PBE0-D3(BJ)/SMD//B3LYP-D4 run on breaking of the Ge-O bond in a cluster model of SiGe oxide, Ge(OH)₃-OSiH₃, on reaction with HBr in the aqueous phase, 3 additional explicit water molecules, 1 M preassociated etchant, associative pathway (remark: this method missed its lab check; in ωB97M-V/SMD it lies below a neighboring minimum, so is no barrier from that side) finished: G(TS1) − ΣG(isolated reactants) at 25 °C (Ge–Br bond formation and 2 H transfers) = 39.0 kJ/mol
transition-state theory on optB88-vdW//r²SCAN+rVV10 run on amorphous WO3 with 4.1 OH per nm² (a model of tungsten's native oxide), bis(ethylcyclopentadienyl)ruthenium adsorbed on a full inhibitor layer of trimethoxy(propyl)silane (bound by Si(nPr)(OMe)3 + H* → SiC5H13O2* + CH4O; 2.0 per nm²), less one molecule per cell,, 1.46 nm² cell (remark: not checked against measurements; one patch of a glass that a learned potential made; with estimated vibrations) finished: Arrhenius Ea for molecular desorption at 250 °C = 1.28 eV, log10 of the molecular desorption rate constant in s⁻¹ at 150 °C = 2.9, log10 of the molecular desorption rate constant in s⁻¹ at 250 °C = 5.9, log10 of the molecular desorption rate constant in s⁻¹ at 350 °C = 7.9
ωB97M-V//ωB97X-D3(BJ) run on gas-phase dissociative ionization e⁻ + n-C3F7OCF=CF2 → CF2OCFCF2 + C2F5⁺ + 2 e⁻, parent molecule: perfluoro(propyl vinyl ether) finished: thermochemical threshold at 0 K = 13.09 eV
transition-state theory on ωB97M(2)//PBE0-D3(BJ) run on gas-phase reaction NiI2 + H2 → NiHI + HI (remark: not checked against measurements; the saddle lies below the separated products; oxidative addition wasn't searched) finished: decadic logarithm of the rate per molecule (s⁻¹) at T = 200 °C with 100 Pa of the co-reactant = -9.2, decadic logarithm of the rate per molecule (s⁻¹) at T = 300 °C with 100 Pa of the co-reactant = -6.0, decadic logarithm of the rate per molecule (s⁻¹) at T = 400 °C with 100 Pa of the co-reactant = -4.1
RPBE ΔSCF on r²SCAN+rVV10 geometries run on bare Mo(110), Cl atom (in C10H9ClHf; bonded to Hf, and to 3 Mo of the surface) of reacted HfCp2Cl2 (split into C10H9ClHf (on Mo), H (on Mo) and Cl (on Mo)), coverage 0.89 per nm² (remark: its lab check passed, but had no case like this; other products may be lower) finished: Cl 2p3/2 XPS peak position on a Fermi-referenced binding-energy scale calibrated with one measured line = 199.75 eV
PBEsol ΔSCF on r²SCAN+rVV10 geometries run on clean m-ZrO₂(1̄11), F atom (bonded to 2 Zr of the surface) of reacted SiF4 (split into F3Si (on O and Zr) and F (on Zr)), at a coverage of 0.75/nm² (remark: its lab check passed, but had no case like this; other products may be lower) finished: fluorine 1s ionisation energy referred to the adsorbate-free surface's vacuum level after calibration against a single measured line = 689.14 eV
r²SCAN+rVV10 on rev-vdW-DF2 geometries run on bare (111)-oriented copper surface, ordered monolayer of the thiol C6H6S (R-SH → RS* + ½ H2, R = phenyl), coverage 5.21 molecules nm⁻², 2 per surface cell (remark: not checked against measurements; without the metal adatoms that real thiolates bind) finished: monolayer formation energy per molecule from the uncoated substrate and the vapor (negative values favorable) = -1.39 eV
LC-ωPBE run on an N dangling bond (backed by two Si) near the interface of Si3N4 on the polar faces of Al0.25Ga0.75N, 3.3 Å into the amorphous Si3N4 from interface 2, the N face, (000-1), of Al0.25Ga0.75N against Si3N4, total charge 0, reaction: N• + H2 → N-H + H (remark: one path at one site in one model; the released atom ends up bonded, not free; an end point may not be fully relaxed; more than one step, with one saddle converged; the path dips below its end; not checked against measurements) finished: barrier height for the reverse reaction = 2.36 eV
r2SCAN meta-GGA run on amorphous InGaZnO₄ with a low mass density of 5.53 g cm⁻³, Zn atom (bonded to 4 O; 3.95 Å from the defect) at an O vacancy holding one H (charge -1; as H on metal; the missing O was bonded to 2 In and 1 Zn; nearest metals In at 2.0 Å, In at 2.1 Å, Zn at 2.7 Å, Zn at 3.5 Å and In at 3.6 Å) (remark: such values missed their lab check; a learned potential made the glass; it may ionize in a larger cell; metals trap two of the electrons, and in HSE06 such forms are almost never as stable as charge +1) finished: QCC C_Q for Zn-67 = -10.8 MHz, η (EFG) = 0.82
RPBE//rev-vdW-DF2 run on adlayer of atomic Si on Si-terminated C49-TiSi2(021) (axes a < c < b), A = 1.36 nm² (remark: not checked against measurements) finished: average formation energy per adsorbate with respect to SiH₄ and H₂ gases, 0.7 adsorbates/nm² = 0.00 eV, average formation energy per adsorbate with respect to SiH₄ and H₂ gases, 3.7 adsorbates/nm² = -0.27 eV, average formation energy per adsorbate with respect to SiH₄ and H₂ gases, 13.3 adsorbates/nm² = 0.03 eV, average formation energy per adsorbate with respect to SiH₄ and H₂ gases, 15.5 adsorbates/nm² = 0.09 eV
r²SCAN+rVV10 run on clean Si(111)-2×2 with adatoms, reaction NH3(g) → NH2* + H* (dissociative adsorption; NH2 goes to the Si adatom and H to the Si rest atom) at an adatom and the nearest rest atom (bare Si and bare Si), 1.54 nm² cell (remark: this method missed its lab check on barriers; a spin crossing wasn't calculated) finished: ETS relative to the separated reactants = -0.32 eV, backward energy barrier = 1.80 eV
ωB97M-V//ωB97X-D3(BJ) run on gas-phase dissociative ionization e⁻ + GaH3(NCMe) → GaH2(NCMe)⁺ + H + 2 e⁻, NCMe: acetonitrile (remark: not checked against measurements) finished: thermochemical threshold at 0 K = 8.77 eV
GGA-PBEsol run on cation-codoped polar orthorhombic HfO₂ containing Y (6.25% of cation sites) and Nb (6.25% of cation sites), zero pressure, one Hf₂₈Y₂Nb₂O₆₄ SQS (remark: not checked against measurements) finished: lattice parameter a = 5.236 Å, lattice parameter b = 5.029 Å, cell parameter c = 5.053 Å
r²SCAN ΔSCF on HSE06 geometries run on all-amorphous HfO₂-on-InGaZn₄O₇ stack, O atom (bonded to 3 Hf at 2.08 to 2.22 Å; 3.9 Å from the defect's centre; 1.7 Å into the amorphous HfO2 from the interface) at an O vacancy with 2 N in place of 2 O beside it (charge 0; 1.1 Å into the amorphous InGaZn4O7 from the interface) in a stack (remark: atoms' shifts narrowly missed their lab check; one small model of the interface; includes a wider rearrangement of the stack; includes this model's interface dipole) finished: oxygen 1s binding energy minus its average over the interior of the amorphous InGaZn₄O₇ lacking the defect = -0.70 eV
r²SCAN+rVV10 run on Ge(111) covered by 1 ML H (one per top Ge atom), removal of one surface atom as GeH(g), cell area 1.25 nm² (remark: not checked against measurements; an upper bound) finished: minimum removal energy over the sites sampled, any ligands coming from the surface = 5.63 eV
PW6B95-D3(BJ)//ωB97X-D3(BJ) run on gas-phase reaction MoOCl4 + cyclo[OSiH2OSiH2OSiH2OSiH2] → MoO(OSiH2OSiH2OSiH2OSiH2Cl)Cl3, second reactant: a molecular model of a siloxane ring of four Si; surface modeled: silica (remark: not checked against measurements; the new group bends back onto the metal, which a surface may not allow) finished: molar reaction enthalpy ΔrH at T = 298 K = -44.3 kJ/mol
HISS run on an O vacancy with added H near the interface of amorphous Al2O3 on amorphous InGa3Zn2O8, 0.8 Å into the amorphous InGa3Zn2O8 from interface 2 (remark: one site in one model; one charge is only metastable; the glass itself may hold the carrier; the passivant doesn't stay bonded at the defect; includes a wider rearrangement of the stack; the same calculation in HSE06 missed its lab check) finished: +3/+1 CTL referenced to the VBM of amorphous InGa₃Zn₂O₈ = 3.97 eV
r²SCAN ΔSCF run on beta-silicon nitride, Ag interstitial defect (Agᵢ), charge -1, atom: Si with 4 N at 1.78 to 1.83 Å, 2.5 Å from the defect (remark: such values missed their lab check; the frozen core may make Si's shifts 10 to 20% too large) finished: Si 2p core-level shift relative to the perfect crystal = -1.16 eV, Si 2p initial-state CLS vs. defect-free bulk = -0.58 eV, final-state term of the Si 2p CLS (referenced to the defect-free bulk) = -0.58 eV
PBEsol on HSE06 geometries run on zinc-blende GaP (space group F-43m), vacancy of Ga next to a vacancy of P, charge -3, spin 1/2, about Cs symmetry, nucleus: P with 4 Ga at 2.36 to 2.37 Å, 6.03 Å from the atom with the most spin, mean of 2 alike (remark: the isotropic part lacks core polarization; in a test radical the isotropic part was over 25% off the all-electron value) finished: isotropic hfcc a(³¹P) = 75.9 MHz, b(³¹P) (A∥ = a + 2b) = 4.54 MHz
PBE0-D3(BJ)//ωB97X-D3(BJ) run on the gas-phase dissociative electron attachment e⁻ + Co(CO)2(NO)(NH3) → Co(CO)2(NH3) + NO⁻ (remark: not checked against measurements) finished: thermochemical threshold at 0 K = 1.78 eV
transition-state theory on rev-vdW-DF2//r²SCAN+rVV10 run on amorphous SiO₂ with a surface OH concentration of 4.1 × 10¹⁴ cm⁻², etch step (*O)2SiF(OH) + HF(g) + H2O(g) → (*O)SiF2(OH) + *OH + H2O(g) (HF breaking the Si-O back bond, with H2O as the proton's relay), Si site, starting bonds (Å): F 1.59, O 1.59, O 1.61, O 1.63, cell 1.45 nm² (remark: r2SCAN+rVV10 missed its lab check on barriers; one patch of a glass that a learned potential made; one site of one small amorphous model; the products lie above the transition state; the reference surface relaxed to a lower form; the surface is metastable, as it has a lower form) finished: log10(k/s⁻¹) from an intermediate at 25 °C = 6.6, log10(k/s⁻¹) from an intermediate at 250 °C = 9.9, log10(k/s⁻¹) from an intermediate at 600 °C = 11.8
rev-vdW-DF2 run on SiH3N(CH3)2 adsorbed on Co/Si-terminated CoSi(100) precovered with 1.3 iPr-amd per nm², 1.56 nm² cell, iPr-amd: N,N'-diisopropylacetamidinate (remark: this method missed its lab check on clean surfaces; it may split as it lands) finished: adsorption energy, with more negative values meaning stronger binding = -1.21 eV
HSEsol run on rutile germanium dioxide, vacancy–H complex (V_{Ge}–Hᵢ), global-minimum configuration found for each charge state (remark: not checked against measurements) finished: lowest principal value of the defect elastic dipole, q = -3, Fermi energy at the valence-band maximum (expansion positive) = 3.1 eV, intermediate principal value of the force dipole tensor (elastic dipole, positive for dilation of the crystal) in the -3 charge state, EF at the valence band top = 12.2 eV, most positive principal value of the elastic dipole tensor for charge state -3, Fermi level pinned at the VBM (positive for an expansive defect) = 14.1 eV
r²SCAN+rVV10 run on P21/c HfO₂ with 75% Zr on the cation sublattice in a layered arrangement that sequentially fills neighboring cation planes normal to the polar-phase a axis, fully relaxed Zr₂₄Hf₈O₆₄ supercell finished: cell angle beta = 99.2 °, volume per cation site = 34.82 Å³